surface step AlH3I* + Cu* → AlH2I* + CuH* on the Al/Cu-terminated (101) surface of θ-CuAl2 by harmonic transition-state theory on rev-vdW-DF2 (remark: this method missed its lab check on barriers) => log10 of the forward rate constant in s⁻¹ at 200 °C, per site at unit coverages 9.7, log10 of the forward rate constant in s⁻¹ at 300 °C, per site at unit coverages 10.3, log10 of the forward rate constant in s⁻¹ at 400 °C, per site at unit coverages 10.8, log10 of the reverse reaction rate per site in s⁻¹ at unit coverages and 300 °C 9.7
step Al(CH3CH(CH2)CH3)3* ⟶ Al(CH3CH(CH2)CH3)2* + CH3CH(CH2)CH3* over Al/Sc-terminated Al3Sc(111) bearing 5.4 × 10¹⁴ I atoms cm⁻², in-plane cell area 2.03 nm² by harmonic transition-state theory on rev-vdW-DF2 (remark: this method missed its lab check on clean surfaces' barriers; the saddle has no imaginary mode on a rigid slab; may be too fast, as any rise to the separated fragments isn't counted) => log10 k_fwd (s⁻¹) at 200 °C 2.4, log10 k_fwd (s⁻¹) at 300 °C 4.0, log10 k_fwd (s⁻¹) at 400 °C 5.2
the reaction Zr(CH3)* + H* → Zr* + CH4* on Si-terminated ZrSi2(021) (axes c < a < b) by harmonic transition-state theory on RPBE//rev-vdW-DF2 (remark: only an estimate, as no saddle converged) => log10 of the forward rate constant in s⁻¹ at 200 °C, per site at unit coverages 1.7, log10 of the forward rate constant in s⁻¹ at 300 °C, per site at unit coverages 3.5, log10 of the forward rate constant in s⁻¹ at 400 °C, per site at unit coverages 4.8, log10 of the reverse reaction rate per site in s⁻¹ at unit coverages and 300 °C 4.7
splitting of surface-bound SiHCl3 into adsorbed SiCl3 and one hydrogen adatom on the silicon-terminated (110) face of Mo3Si precovered with 16.3 oxygen atoms per square nanometer, in-plane cell area 1.35 nm² by harmonic transition-state theory on optB88-vdW//rev-vdW-DF2 (remark: the same calculation in rev-vdW-DF2 missed its lab check on clean surfaces' barriers; the surface itself rearranges; the layer rearranges into a lower form than its reference; counts from the reactant's rearranged layer; the top may be too high, as its layer is in a higher form than the reactant's; the search may have missed a lower arrangement of the layer; may include a further rebuilding of the surface; only an estimate, as no saddle converged; may be too fast, as any rise to the separated fragments isn't counted) => log10 k_fwd (s⁻¹) at 200 °C 0.5, log10 k_fwd (s⁻¹) at 300 °C 2.6, log10 k_fwd (s⁻¹) at 400 °C 4.1
step HI* + Cl* → HCl* + I* on Ru(0001) with a preadsorbed Cl coverage of 5.9 nm⁻², in-plane cell area 1.02 nm² by harmonic transition-state theory on r²SCAN+rVV10//rev-vdW-DF2 (remark: the same calculation in rev-vdW-DF2 missed its lab check on clean surfaces' barriers; the barrier may be too low, as DFT didn't follow the whole path; DFT didn't follow the whole path) => log10 of the forward rate constant in s⁻¹ at 200 °C, per site at unit coverages 5.5, log10 of the forward rate constant in s⁻¹ at 300 °C, per site at unit coverages 6.7, log10 of the forward rate constant in s⁻¹ at 400 °C, per site at unit coverages 7.5, log10 of the reverse reaction rate per site in s⁻¹ at unit coverages and 300 °C 2.4
reaction Ir(CH2CHCHCH2)(Cp)* → Ir(cyclo[CCHCHCHCH])(CH2CHCHCH2)* + H* on Ir(111) precovered with 5.6 NH per nm², in-plane cell area 1.61 nm² by harmonic transition-state theory on optB88-vdW//rev-vdW-DF2 (remark: the same calculation in rev-vdW-DF2 missed its lab check on clean surfaces' barriers; the layer rearranges into a lower form than its reference; the layer has a lower arrangement that the search missed; counts from the reactant's rearranged layer; the top may be too high, as its layer is in a higher form than the reactant's; the search may have missed a lower arrangement of the layer; may be too fast, as any rise to the separated fragments isn't counted) => log10 k_fwd (s⁻¹) at 200 °C 5.6, log10 k_fwd (s⁻¹) at 300 °C 6.7, log10 k_fwd (s⁻¹) at 400 °C 7.6
the reaction AlCl3* → AlCl2* + Cl* on Al-terminated Al3Ti(110) precovered with 8.6 Br per nm², 1.4 nm² cell by harmonic transition-state theory on optB88-vdW//rev-vdW-DF2 (remark: the same calculation in rev-vdW-DF2 missed its lab check on clean surfaces' barriers; the surface itself rearranges; the layer has a lower arrangement that the search missed; the layer rearranges into a higher form than its reference, and a lower one may exist; may include a further rebuilding of the surface; only an estimate, as no saddle converged; may be too fast, as any rise to the separated fragments isn't counted) => log10 k_fwd (s⁻¹) at 200 °C 0.6, log10 k_fwd (s⁻¹) at 300 °C 2.5, log10 k_fwd (s⁻¹) at 400 °C 3.9
the reaction Co(CH2CHCH2)(CO)3* → Co(CH2CHCH2)(CO)2* + CO* on Si-terminated CoSi2(111) precovered with 6.1 CH2CHCH2 per nm², 1.49 nm² cell by harmonic transition-state theory on optB88-vdW//rev-vdW-DF2 (remark: the same calculation in rev-vdW-DF2 missed its lab check on clean surfaces' barriers; the surface itself rearranges; a lower path may have been missed; may be too fast, as any rise to the separated fragments isn't counted) => log10 k_fwd (s⁻¹) at 200 °C 1.7, log10 k_fwd (s⁻¹) at 300 °C 4.0, log10 k_fwd (s⁻¹) at 400 °C 5.6, log10(reaction probability per collision from the gas) at 300 °C, site blocking by the layer ignored -8.0
fragmentation of surface-bound MoN(PF3) into surface-bound MoN and PF3 on the (001) face of beta-Mo2N terminated by molybdenum and nitrogen by harmonic transition-state theory on RPBE//rev-vdW-DF2 (remark: a ligand is bound by another atom than usual; no saddle was found on the path) => log10 k_fwd (s⁻¹) at 200 °C 12.7, log10 k_fwd (s⁻¹) at 300 °C 12.9, log10 k_fwd (s⁻¹) at 400 °C 13.1
the reaction SiF3CH3* → CH3* + SiF3* on Si/Ti-terminated Ti5Si3(0001) by harmonic transition-state theory on r²SCAN+rVV10//rev-vdW-DF2 (remark: the same calculation in rev-vdW-DF2 missed its lab check on barriers; run without spin, with rev-vdW-DF2's change with spin added; the program warned about an electronic state) => log10 k_fwd (s⁻¹) at 200 °C 2.5, log10 k_fwd (s⁻¹) at 300 °C 4.3, log10 k_fwd (s⁻¹) at 400 °C 5.6, log10 of the reverse reaction rate per site in s⁻¹ at unit coverages and 300 °C -4.6, log10 γ at 300 °C, γ = reaction probability per gas-surface collision -0.2
the reaction MoHCp(CO)* → MoH(Cp)* + CO* on Mo(110) by harmonic transition-state theory on rev-vdW-DF2 (remark: this method missed its lab check on barriers; only an estimate, as no saddle converged) => log10 k_fwd (s⁻¹) at 200 °C 3.4, log10 k_fwd (s⁻¹) at 300 °C 5.2, log10 k_fwd (s⁻¹) at 400 °C 6.4
elementary step SiClCH3* → CH3* + SiCl* over Si/Ti-terminated C54-TiSi2(131) with lattice axes ordered a < b < c by harmonic transition-state theory on r²SCAN+rVV10//rev-vdW-DF2 (remark: the same calculation in rev-vdW-DF2 missed its lab check on barriers) => log10 k_fwd (s⁻¹) at 200 °C -3.1, log10 k_fwd (s⁻¹) at 300 °C -0.5, log10 k_fwd (s⁻¹) at 400 °C 1.4, log10 of the reverse reaction rate per site in s⁻¹ at unit coverages and 300 °C -0.1
the reaction Ru(C2H4)F4* → RuF4* + C2H4* on Al/Ru-terminated RuAl(110) by harmonic transition-state theory on rev-vdW-DF2 (remark: this method missed its lab check on barriers; only an estimate, as no saddle converged) => log10 k_fwd (s⁻¹) at 200 °C 6.9, log10 k_fwd (s⁻¹) at 300 °C 8.1, log10 k_fwd (s⁻¹) at 400 °C 8.9, log10 of the reverse reaction rate per site in s⁻¹ at unit coverages and 300 °C 3.5
SiH3Cl* dissociation to SiH3* + Cl* on the (112) face of Si-terminated tetragonal WSi2 carrying 4.0 N(CH3)2 per nm², in-plane cell area 1.24 nm² by harmonic transition-state theory on RPBE//rev-vdW-DF2 (remark: the barrier may be too high, as the path starts above the reactants' lowest state; the reactant is unbound in this method, so this means little) => log10 k_fwd (s⁻¹) at 200 °C -15.7, log10 k_fwd (s⁻¹) at 300 °C -11.0, log10 k_fwd (s⁻¹) at 400 °C -7.7
Si2Cl6* splitting into 2 SiCl3* on Si-terminated NiSi2(111) precovered with 15.6 Si per nm², in-plane cell area 1.15 nm² by harmonic transition-state theory on rev-vdW-DF2 (remark: this method missed its lab check on clean surfaces' barriers; a lower path, on which other bonds change too, may exist; only an estimate, as no saddle converged; may be too fast, as any rise to the separated fragments isn't counted; further bonds break past the saddle) => log10 k_fwd (s⁻¹) at 200 °C -7.7, log10 k_fwd (s⁻¹) at 300 °C -3.7, log10 k_fwd (s⁻¹) at 400 °C -0.9, log10 γ at 300 °C, γ = reaction probability per gas-surface collision -17.2
Al(N(CH3)2)_ads → Al_ads + N(CH3)2_ads on NiAl(100) (Al termination) by harmonic transition-state theory on r²SCAN+rVV10//rev-vdW-DF2 (remark: the same calculation in rev-vdW-DF2 missed its lab check on barriers) => log10 k_fwd (s⁻¹) at 200 °C 3.7, log10 k_fwd (s⁻¹) at 300 °C 5.5, log10 k_fwd (s⁻¹) at 400 °C 6.7, log10 of the reverse reaction rate per site in s⁻¹ at unit coverages and 300 °C 1.4